First-principles data

PbGeC2 in P3m1 | PET-MAD-S 1.6 (machine-learned potential) | volume: 15.1 Å³/atom
ZrMoS4 in P-6m2 | PBE+D3(BJ) | volume: 19.3 Å³/atom